Simulation summary

Q: What does HSEsol give for LiSrSb [#62]?
A: The formation enthalpy is -1.11 eV per atom.

Q: What does DFT-r2SCAN give for ZrNbAs [#129]?
A: The formation enthalpy is -0.92 eV per atom.

Q: What does DFT-r2SCAN give for Ni$_6$Ge$_2$P [#174]?
A: The formation enthalpy is -0.34 eV per atom.

Task: estimate the PBE0 result for LiPO2F2 [Pnma].
Answer: formation enthalpy -2.59 eV per atom

Q: What does DFT-r2SCAN give for CoFeO2(OH)2 [P21/c]?
A: The formation enthalpy is -1.31 eV per atom.

Q: What does DFT-PBE give for La$_2$Cu$_2$Ag [#127]?
A: The formation enthalpy is -0.21 eV per atom.

Q: What does DFT-r2SCAN give for Cs$_5$AuSn$_4$ [#2]?
A: The formation enthalpy is -0.38 eV per atom.

Q: What does DFT-r2SCAN give for La5Cr3Tc3O18 [P1]?
A: The formation enthalpy is -2.82 eV per atom.

Q: What does DFT-r2SCAN give for Ti5Ni7Rh2In5 [C2] (no spin)?
A: The formation enthalpy is -0.42 eV per atom.

Task: estimate the r²SCAN+U result for K$_2$MnBr$_6$ [#225].
Answer: formation enthalpy -1.28 eV per atom

Task: estimate the r²SCAN+rVV10 result for Cs$_2$CuInCl$_6$ [#187].
Answer: formation enthalpy -1.69 eV per atom

Q: What does r²SCAN+U give for K3MnO3 [P21/c]?
A: The formation enthalpy is -1.71 eV per atom.

Task: estimate the DFT-r2SCAN result for EuGaAlS4 [Ama2].
Answer: formation enthalpy -1.50 eV per atom

Q: What does r²SCAN+rVV10 give for CsLiGa$_2$Br$_6$ [#146]?
A: The formation enthalpy is -1.25 eV per atom.

Q: What does rev-vdW-DF2 give for AcHBr2 [P63/mmc]?
A: The formation enthalpy is -1.66 eV per atom.

Task: estimate the r²SCAN+rVV10 result for TaNS [P3m1].
Answer: formation enthalpy -1.13 eV per atom